Calculated properties

| Formula | Space group | System | Functional | Remark | Result |
|---|---|---|---|---|---|
| beta-silicon nitride | P6_3/m, hexagonal | Ge-vacancy pair (Ge_{Si}–v_{N}), charge -2, spin 1/2, on the N site with 3 Si at a mean 1.74 Å, about Cs symmetry, nucleus: N with 3 Si at 1.71 to 1.78 Å, 3.78 Å from the atom with the most spin, mean of 2 alike | DD-PBE0 on HSE06 geometries | - | isotropic hyperfine parameter A_iso of ¹⁴N 13.9 MHz; ¹⁴N dipolar HFCC A_dip (A∥ = A_iso + 2A_dip) 1.48 MHz; e²Qq/h (¹⁴N) -2.22 MHz; Voronoi spin population of the atom 0.036 electrons |
| isolated neutral Sn–I diatomic system | - | lowest electronic state found | scalar-relativistic r2SCAN | - | ΔE from the lowest to the next-lowest electronic configuration found at R = 0.35 Å 0.12 eV; ΔE from the lowest to the next-lowest electronic configuration found at R = 0.4 Å 0.77 eV; ΔE from the lowest to the next-lowest electronic configuration found at R = 0.6 Å 0.64 eV; ΔE from the lowest to the next-lowest electronic configuration found at R = 0.7 Å 0.25 eV; ΔE from the lowest to the next-lowest electronic configuration found at R = 0.8 Å 0.02 eV; ΔE from the lowest to the next-lowest electronic configuration found at R = 0.9 Å 0.04 eV |
| single ruthenium adatom on Mo(110) whose surface layer is a quarter Ga | - | - | r2SCAN+rVV10 | the added element's arrangement is assumed | energy change on exchange with a surface atom -0.637 eV |
| amorphous SiO2 bearing 4.1 OH per nm², with adsorbed ClF3 | - | coverage 0.69 per nm², intact | r2SCAN+rVV10 | one small patch, and a learned potential made the glass; the surface is metastable, as it has a lower form | Bader charge on the adsorbate (net, positive for electron loss) -0.09 e; vacuum level shift upon adsorption 0.10 eV |
| gas-phase dissociation SnH2Me2⁻ → SnHMe2 + H⁻ | - | - | ωB97M-V//ωB97X-D3(BJ) | not checked against measurements; the ion is at best metastable | dissociation energy (T = 0 K) 1.74 eV |
| reaction NbBr5(g) + 2 SiCl4(g) + 13/2 H2(g) → NbSi2(s) + 5 HBr(g) + 8 HCl(g) | - | - | CCSD(T) with measured sublimation enthalpies and rev-vdW-DF2's formation energy of the solid | - | 298 K reaction enthalpy 6.75 eV |
| S vacancy near the interface of amorphous Al2O3 on one-layer MoS2 | - | 1.5 Å into the monolayer MoS2 from interface 1, total charge +1, reaction: H in the S vacancy → the vacancy + H on a nearby anion | HSE06+D3(BJ) + transition-state theory with a kT/h prefactor | one path at one site in one model; an end point may not be fully relaxed; the path dips below its end; not checked against measurements | base-10 logarithm of the reverse rate constant (s⁻¹) including zero-point energy at 125 °C -17.8; base-10 logarithm of the reverse rate constant (s⁻¹) including zero-point energy at 400 °C -5.0 |
| a-Ga2O3 | - | reaction Ga-O + H2O → Ga-OH + H-O of one molecule with one Ga-O bond, at one 1.84 Å bond picked as typical, with the attacked Ga bonded to 5 O, and the leaving O to 3 Ga at angles of 99° and 129° to the bond | PBE0-D3(BJ) on r2SCAN+rVV10 geometries | not checked against measurements; a learned potential made the glass; other bonds change too; the search is unsure in glasses with a metal | pre-reaction complex (PRC) formation energy from the free gas molecule and the empty glass host -0.72 eV |
| isolated neutral Si–Bi diatomic system | - | lowest electronic state found | scalar-relativistic r2SCAN | - | E_HOMO at R = 0.25 Å -2.73 eV; E_HOMO at R = 0.3 Å -2.16 eV; E_HOMO at R = 0.35 Å -2.17 eV; E_HOMO at R = 0.4 Å -1.99 eV; E_HOMO at R = 0.45 Å -2.73 eV; E_HOMO at R = 0.5 Å -3.16 eV |
| gallium zinc oxide (amorphous, 1 Ga per 5 Zn) | - | O atom (bonded to 1 Ga and 2 Zn; 3.64 Å from the defect) at an O vacancy holding one H (charge -1; as H on metal; the missing O was bonded to 2 Ga and 1 Zn; nearest metals Ga at 1.7 Å, Zn at 1.8 Å, Ga at 2.5 Å, Zn at 3.1 Å and Zn at 3.3 Å) | HSE06 on r2SCAN geometries | such values missed their lab check; a learned potential made the glass; metals trap two of the electrons, and in HSE06 such forms are almost never as stable as charge +1 | C_Q (e²qQ/h) of ¹⁷O 4.79 MHz |
| the gas-phase dissociative electron attachment e⁻ + MoCl2(PMe3)2 → MoCl(PMe3)2 + Cl⁻ | - | - | ωB97M-V//ωB97X-D3(BJ) | not checked against measurements; a ground state's spin is unsure | thermochemical onset at 0 K 1.10 eV |
| gas-phase protolysis ZnCl2 + HN(CH3)2 → Zn(N(CH3)2)Cl + HCl | - | - | collision-limit rate theory on ωB97M-V//ωB97X-D3(BJ) | this method missed its lab check on rates; no saddle was found, and the real rate may be far lower | decadic logarithm of an upper limit on the probability that a collision results in reaction at 100 °C in the high-pressure limit -16.0; decadic logarithm of an upper limit on the probability that a collision results in reaction at 200 °C in the high-pressure limit -12.7; decadic logarithm of an upper limit on the probability that a collision results in reaction at 300 °C in the high-pressure limit -10.5; decadic logarithm of an upper limit on the probability that a collision results in reaction at 400 °C in the high-pressure limit -9.0 |